Simulation summary

With r²SCAN, we obtain for a Zn atom (bonded to 4 O; 3.91 Å from the defect) at interstitial H (charge -1; as H on metal; nearest metals Zn at 1.6 Å, In at 1.9 Å, Zn at 2.6 Å, Ga at 3.0 Å and In at 3.3 Å) in amorphous InGaZnO4 (remark: not checked against measurements; a learned potential made the glass; usually not the lowest form at this charge; without the cell's charged background, about 0.2 eV higher per unit of positive charge; with the core hole its sign may differ) an initial-state Zn 1s binding-energy shift (relative to its element's mean in the defect-free film) of 0.04 eV and an initial-state Zn 1s binding-energy shift (relative to the same atom without the defect) of 0.08 eV.
Calculations on a Zn atom (bonded to 4 O; 2.57 Å from the defect) at an O vacancy holding one H (charge +1; as H on metal; the missing O was bonded to 1 In and 3 Zn; nearest metals Zn at 1.7 Å, In at 2.1 Å, Zn at 2.2 Å, Zn at 2.5 Å and Zn at 3.1 Å) in amorphous In-Zn oxide (In:Zn = 1:3) with r²SCAN (remark: not checked against measurements; a learned potential made the glass; without the cell's charged background, about 0.2 eV higher per unit of positive charge; with the core hole its sign may differ) yield an initial-state Zn 1s binding-energy shift (relative to its element's mean in the defect-free film) of 0.04 eV and an initial-state Zn 1s binding-energy shift (relative to the same atom without the defect) of 0.27 eV.
Calculations on a Zn atom (bonded to 4 O; 3.50 Å from the defect) at an O vacancy holding one H (charge +1; as H on metal; the missing O was bonded to 2 In and 2 Zn; nearest metals Zn at 1.8 Å, Zn at 1.9 Å, In at 2.2 Å, In at 2.6 Å and Ga at 3.4 Å) in amorphous In-Ga-Zn oxide (In:Ga:Zn = 2:1:2) with r²SCAN (remark: not checked against measurements; a learned potential made the glass; without the cell's charged background, about 0.2 eV higher per unit of positive charge; with the core hole its sign may differ) yield an initial-state Zn 1s binding-energy shift (relative to its element's mean in the defect-free film) of -0.11 eV and an initial-state Zn 1s binding-energy shift (relative to the same atom without the defect) of -0.07 eV.
With r²SCAN, we obtain for a Zn atom (bonded to 4 O; 3.70 Å from the defect) at interstitial H (charge -1; as a hydroxyl; nearest metals Zn at 2.4 Å, Zn at 2.5 Å, Zn at 2.6 Å, Ga at 2.6 Å and Zn at 3.0 Å) in amorphous In-Ga-Zn oxide (In:Ga:Zn = 1:3:6) (remark: not checked against measurements; a learned potential made the glass; metals trap two of the electrons, and in HSE06 such forms are almost never as stable as charge +1; includes a lasting rearrangement of the glass; without the cell's charged background, about 0.2 eV higher per unit of positive charge; with the core hole its sign may differ) an initial-state Zn 1s binding-energy shift (relative to its element's mean in the defect-free film) of -0.26 eV and an initial-state Zn 1s binding-energy shift (relative to the same atom without the defect) of -0.16 eV.
Calculations on a Zn atom (bonded to 4 O; 2.62 Å from the defect) at interstitial H (charge -1; as a hydroxyl; nearest metals Zn at 2.4 Å, Zn at 2.5 Å, Zn at 2.5 Å, Zn at 2.6 Å and Zn at 2.7 Å) in amorphous indium zinc oxide with an atomic In:Zn ratio of 1:5 with r²SCAN (remark: not checked against measurements; a learned potential made the glass; metals trap two of the electrons, and in HSE06 such forms are almost never as stable as charge +1; includes a lasting rearrangement of the glass; without the cell's charged background, about 0.2 eV higher per unit of positive charge; with the core hole its sign may differ) yield an initial-state Zn 1s binding-energy shift (relative to its element's mean in the defect-free film) of 0.05 eV and an initial-state Zn 1s binding-energy shift (relative to the same atom without the defect) of 0.19 eV.